First-principles data

We ran PET-MAD-S 1.6 (machine-learned potential) on Zr8CN7 [C2/m] (remark: without LO-TO splitting) and found that its maximum zone-center phonon frequency (no LO-TO splitting) is 567 cm⁻¹.

When the calcium strontium zirconium oxide CaSrZr2O6 [P4/mmm] is calculated with rigid-ion Morse (force field) (remark: without LO-TO splitting), the maximum zone-center phonon frequency (no LO-TO splitting) is 950 cm⁻¹.

When intermetallic RuAl [P4/mmm] (on the lattice of RuNi) is calculated with SevenNet-0 (machine-learned potential) (remark: without LO-TO splitting), the maximum zone-center phonon frequency (no LO-TO splitting) is 395 cm⁻¹.

When Hg2SeTe [P3m1] is calculated with PBE+D3(BJ) (remark: without LO-TO splitting), the maximum zone-center phonon frequency (no LO-TO splitting) is 161 cm⁻¹.

We ran MACE-MPA-0 (machine-learned potential) on SnGeS4 [Cmmm] (remark: without LO-TO splitting) and found that its maximum zone-center phonon frequency (no LO-TO splitting) is 318 cm⁻¹.

When an isolated sheet of gallium sulfide GaS is calculated with DFT-PBEsol (remark: without LO-TO splitting), the maximum zone-center phonon frequency (no LO-TO splitting) is 361 cm⁻¹.

We ran PET-OMat-S (machine-learned potential) on GeSi7 [P-43m] (-2.25% biaxial strain in the (001) plane) (remark: without LO-TO splitting) and found that its maximum zone-center phonon frequency (no LO-TO splitting) is 510 cm⁻¹.

When intermetallic TaAg [P4/nmm] is calculated with rev-vdW-DF2 (remark: without LO-TO splitting), the maximum zone-center phonon frequency (no LO-TO splitting) is 163 cm⁻¹.

When LaNbC2 [P4/mmm] is calculated with MACE-MPA-0 (machine-learned potential) (remark: without LO-TO splitting), the maximum zone-center phonon frequency (no LO-TO splitting) is 539 cm⁻¹.

We ran PET-OMAD-S (machine-learned potential) on MgGeSi [R3m] (remark: without LO-TO splitting) and found that its maximum zone-center phonon frequency (no LO-TO splitting) is 338 cm⁻¹.

We ran rVV10 on SrSnO2 [Cmc21] (remark: without LO-TO splitting) and found that its maximum zone-center phonon frequency (no LO-TO splitting) is 520 cm⁻¹.

When intermetallic PdCuAl2 [P-3m1] is calculated with PET-OMAD-S (machine-learned potential) (remark: without LO-TO splitting), the maximum zone-center phonon frequency (no LO-TO splitting) is 273 cm⁻¹.

We ran SevenNet-0 (machine-learned potential) on Pb2Ti2P3F3 [Pmmm] (remark: without LO-TO splitting) and found that its maximum zone-center phonon frequency (no LO-TO splitting) is 394 cm⁻¹.

We ran DFT-PBE on an isolated sheet of molybdenum sulfide MoS2 (+4.5% biaxial strain in its plane) (remark: without LO-TO splitting) and found that its maximum zone-center phonon frequency (no LO-TO splitting) is 435 cm⁻¹.

We ran PET-OMat-S (machine-learned potential) on the ruthenium cobalt nickel silicide RuCoNiSi6 [P3m1] (remark: without LO-TO splitting) and found that its maximum zone-center phonon frequency (no LO-TO splitting) is 361 cm⁻¹.

When AgInAsCl [P3m1] (-1% biaxial strain in the (0001) plane) is calculated with DFT-PBEsol (remark: without LO-TO splitting), the maximum zone-center phonon frequency (no LO-TO splitting) is 239 cm⁻¹.